Simulation summary

When Ba2Y4Se5S (C2/m) is calculated with SevenNet-l3i5 (machine-learned potential), the GH is 29.55 GPa, the E_VRH is 76.11 GPa, the Γ-point frequency of the computational cell's topmost phonon branch is 271.5 1/cm, the mixing enthalpy with respect to P-3m1 BaY2S3 and P-3m1 BaY2Se3 is -11.13 meV per atom, the νH is 0.288 and the aggregate compressional wave velocity VP is 4.286 km s⁻¹.
When cubic Ir4Li3NaSn4Ti4 (P-43m) is calculated with MACE-MPA-0 (machine-learned potential), the GH is 54.27 GPa, the E_VRH is 145.6 GPa, the Γ-point frequency of the computational cell's topmost phonon branch is 405.7 1/cm, the mixing enthalpy with respect to F-43m LiTiIrSn and F-43m NaTiIrSn is 7.256 meV per atom, the νH is 0.341 and the aggregate compressional wave velocity VP is 4.837 km s⁻¹.
We ran PET-OMat-S (machine-learned potential) on monoclinic Ag2Al4Cu3Ti (Cm) and found that its GH is 27.91 GPa, its E_VRH is 76.54 GPa, its νH is 0.371, its aggregate compressional wave velocity VP is 4.761 km s⁻¹, its vt (polycrystal) is 2.154 km s⁻¹ and its Debye temperature from elastic constants is 289.9 K.
We ran PET-MAD-S 1.6 (machine-learned potential) on tetragonal Ga2TiV2 (P4/mbm) and found that its GH is 96.59 GPa, its E_VRH is 237.6 GPa, its elastic tensor component C11 is 271.7 GPa, its elastic tensor component C12 is 64.08 GPa, its elastic tensor component C13 is 109.9 GPa and its elastic tensor component C33 is 209.6 GPa.
When monoclinic AgLa2NiZn (P2_1/m) is calculated with PET-OMat-S (machine-learned potential), the GH is 13.80 GPa, the E_VRH is 37.56 GPa and the νH is 0.361.
When orthorhombic AlNb8 (Fmmm) is calculated with PET-MAD-S 1.6 (machine-learned potential), the GH is 32.73 GPa, the E_VRH is 90.63 GPa and the νH is 0.384.
When cubic BRu6Ti2 (Fm-3m) is calculated with PET-MAD-S 1.6 (machine-learned potential), the GH is 30.28 GPa, the E_VRH is 87.22 GPa, the elastic tensor component C11 is 244.6 GPa, the elastic tensor component C12 is 242.8 GPa, the elastic tensor component C44 is 96.62 GPa and the Γ-point frequency of the computational cell's topmost phonon branch is 700.4 1/cm.
When tetragonal AsBiGa4P2 (P-42m) is calculated with PET-OMat-S+D3(BJ) (machine-learned potential), the GH is 37.24 GPa, the E_VRH is 93.01 GPa, the Γ-point frequency of the computational cell's topmost phonon branch is 321.4 1/cm, the mixing enthalpy with respect to P-43m Ga4As3Bi and P-43m Ga4P3Bi is 3.077 meV per atom, the νH is 0.249 and the aggregate compressional wave velocity VP is 4.500 km s⁻¹.
When tetragonal AuNiTaTi (P4mm) is calculated with PET-OMat-S (machine-learned potential), the GH is 69.81 GPa, the E_VRH is 184.1 GPa, the elastic tensor component C11 is 227.5 GPa, the elastic tensor component C12 is 162.7 GPa, the elastic tensor component C13 is 125.5 GPa and the elastic tensor component C33 is 241.7 GPa.
When Nb2Ru (Fmmm) is calculated with HSE06, the GH is 66.21 GPa, the E_VRH is 181.8 GPa, the νH is 0.373, the aggregate compressional wave velocity VP is 5.797 km s⁻¹, the vt (polycrystal) is 2.609 km s⁻¹ and the Debye temperature from elastic constants is 345.4 K.
When trigonal HNSr2 (P-3m1) is calculated with HSE06, the GH is 23.02 GPa, the E_VRH is 57.98 GPa, the elastic tensor component C11 is 100.3 GPa, the elastic tensor component C12 is 35.97 GPa, the elastic tensor component C13 is 2.23 GPa and the elastic tensor component C33 is 86.86 GPa.
When monoclinic Ga3In5Se8 (Pm) is calculated with PET-OMat-S+D3(BJ) (machine-learned potential), the GH is 15.64 GPa, the E_VRH is 39.76 GPa and the νH is 0.271.
When Ta2Pt4Ni3 (C2/m) is calculated with PET-OMat-S (machine-learned potential), the GH is 88.07 GPa, the E_VRH is 235.6 GPa, the νH is 0.337, the aggregate compressional wave velocity VP is 4.604 km s⁻¹, the vt (polycrystal) is 2.281 km s⁻¹ and the Debye temperature from elastic constants is 313.5 K.
When monoclinic Al4As2GaInP4 (Cm) is calculated with MACE-MPA-0 (machine-learned potential), the GH is 39.09 GPa, the E_VRH is 101.7 GPa, the Γ-point frequency of the computational cell's topmost phonon branch is 423.6 1/cm, the mixing enthalpy with respect to Cm In5GaP4As2 and Cm Al5GaP4As2 is 6.898 meV per atom, the νH is 0.301 and the empirically predicted hardness HV is 5.903 GPa.
When tetragonal BaGe2NiSn (I4mm) is calculated with SevenNet-0 (machine-learned potential), the GH is 17.30 GPa, the E_VRH is 47.38 GPa, the elastic tensor component C11 is 82.38 GPa, the elastic tensor component C12 is 54.62 GPa, the elastic tensor component C13 is 48.52 GPa and the elastic tensor component C33 is 76.96 GPa.
We ran PET-MAD-S 1.6+D3(BJ) (machine-learned potential) on cubic AuBa2P (Fm-3m) and found that its GH is 24.40 GPa, its E_VRH is 61.85 GPa, its elastic tensor component C11 is 90.40 GPa, its elastic tensor component C12 is 21.27 GPa, its elastic tensor component C44 is 19.27 GPa and its νH is 0.267.
When cubic MnRuSnTi (F-43m) is calculated with MACE-MPA-0 (machine-learned potential), the GH is 86.75 GPa, the E_VRH is 221.7 GPa, the elastic tensor component C11 is 257.7 GPa, the elastic tensor component C12 is 121.0 GPa, the elastic tensor component C44 is 101.7 GPa and the νH is 0.278.
When Y2ScWHf3N8 (C2/m) is calculated with MACE-MPA-0 (machine-learned potential), the GH is 127.0 GPa, the E_VRH is 315.3 GPa, the Γ-point frequency of the computational cell's topmost phonon branch is 586.8 1/cm, the mixing enthalpy with respect to R-3m Sc3WHf3N8 and R-3m Y3WHf3N8 is 15.63 meV per atom, the νH is 0.242 and the aggregate compressional wave velocity VP is 6.395 km s⁻¹.
We ran PET-OMat-S (machine-learned potential) on Mg4Zn4SeTe7 (Pmm2) and found that its GH is 16.65 GPa, its E_VRH is 43.71 GPa, its Γ-point frequency of the computational cell's topmost phonon branch is 292.3 1/cm, its mixing enthalpy with respect to Pmm2 Mg8SeTe7 and Pmm2 Zn8SeTe7 is 14.22 meV per atom, its νH is 0.313 and its aggregate compressional wave velocity VP is 3.711 km s⁻¹.
When monoclinic Mg3Pt7 (C2/m) is calculated with SevenNet-0 (machine-learned potential), the GH is 37.12 GPa, the E_VRH is 103.7 GPa, the νH is 0.396, the aggregate compressional wave velocity VP is 3.769 km s⁻¹, the vt (polycrystal) is 1.562 km s⁻¹ and the Debye temperature from elastic constants is 210.1 K.
When rhombohedral AgAlLa4Zn2 (R-3m) is calculated with PET-MAD-S 1.6 (machine-learned potential), the GH is 13.90 GPa, the E_VRH is 38.03 GPa, the elastic tensor component C11 is 71.60 GPa, the elastic tensor component C12 is 38.95 GPa, the elastic tensor component C13 is 32.69 GPa and the elastic tensor component C33 is 79.80 GPa.
When tetragonal Fe4Ir (I4/m) is calculated with PET-OMat-S (machine-learned potential), the GH is 87.87 GPa, the E_VRH is 218.5 GPa, the elastic tensor component C11 is 257.4 GPa, the elastic tensor component C12 is 70.49 GPa, the elastic tensor component C13 is 100.5 GPa and the elastic tensor component C33 is 220.5 GPa.
When rhombohedral I2RbTl (R3m) is calculated with MACE-MPA-0 (machine-learned potential), the GH is 5.24 GPa, the E_VRH is 13.66 GPa, the elastic tensor component C11 is 16.96 GPa, the elastic tensor component C12 is 8.25 GPa, the elastic tensor component C13 is 8.46 GPa and the elastic tensor component C33 is 19.71 GPa.
When CsIF6 (R-3) is calculated with PET-MAD-S 1.6 (machine-learned potential), the GH is 8.63 GPa, the E_VRH is 21.42 GPa, the elastic tensor component C11 is 32.72 GPa, the elastic tensor component C12 is 8.12 GPa, the elastic tensor component C13 is 2.67 GPa and the elastic tensor component C33 is 32.32 GPa.
We ran PET-OMat-S (machine-learned potential) on tetragonal Al4Pd5Ta (P4/mmm) and found that its GH is 45.27 GPa, its E_VRH is 123.9 GPa, its elastic tensor component C11 is 188.7 GPa, its elastic tensor component C12 is 128.6 GPa, its elastic tensor component C13 is 151.2 GPa and its elastic tensor component C33 is 180.3 GPa.
We ran MACE-MPA-0+D3(BJ) (machine-learned potential) on orthorhombic BiN4SbZn2 (Pmn2_1) and found that its GH is 36.53 GPa, its E_VRH is 99.98 GPa, its Γ-point frequency of the computational cell's topmost phonon branch is 605.0 1/cm, its νH is 0.368, its aggregate compressional wave velocity VP is 4.888 km s⁻¹ and its vt (polycrystal) is 2.231 km s⁻¹.
When monoclinic Cd4SSeTe2 (Pm) is calculated with LDA, the GH is 14.90 GPa, the E_VRH is 40.71 GPa, the Γ-point frequency of the computational cell's topmost phonon branch is 261.2 1/cm, the νH is 0.366, the aggregate compressional wave velocity VP is 3.512 km s⁻¹ and the vt (polycrystal) is 1.614 km s⁻¹.
We ran HSE06 on tetragonal GeHg2P4Si (I-4) and found that its GH is 45.14 GPa, its E_VRH is 113.7 GPa, its elastic tensor component C11 is 121.3 GPa, its elastic tensor component C12 is 56.17 GPa, its elastic tensor component C13 is 59.94 GPa and its elastic tensor component C33 is 113.5 GPa.
We ran MACE-MPA-0 (machine-learned potential) on Nb2VCr (Cmmm) and found that its GH is 28.16 GPa, its E_VRH is 80.60 GPa, its elastic tensor component C11 is 329.9 GPa, its elastic tensor component C12 is 128.1 GPa, its elastic tensor component C13 is 132.0 GPa and its elastic tensor component C33 is 312.5 GPa.
When rhombohedral CoNiPt2 (R-3m) is calculated with MACE-MPA-0 (machine-learned potential), the GH is 93.30 GPa, the E_VRH is 246.2 GPa, the elastic tensor component C11 is 378.7 GPa, the elastic tensor component C12 is 176.7 GPa, the elastic tensor component C13 is 145.8 GPa and the elastic tensor component C33 is 356.6 GPa.
When Ca2ScAl2Se6 (C2) is calculated with PET-MAD-S 1.6 (machine-learned potential), the GH is 34.80 GPa, the E_VRH is 85.57 GPa, the Γ-point frequency of the computational cell's topmost phonon branch is 325.2 1/cm, the mixing enthalpy with respect to C2/m Ca2Sc3Se6 and C2/m Ca2Al3Se6 is 7.339 meV per atom, the νH is 0.230 and the aggregate compressional wave velocity VP is 4.884 km s⁻¹.
We ran rVV10 on rhombohedral HfS6SnZr (R3) and found that its GH is 19.98 GPa, its E_VRH is 50.67 GPa, its elastic tensor component C11 is 114.1 GPa, its elastic tensor component C12 is 33.54 GPa and its elastic tensor component C13 is 12.62 GPa.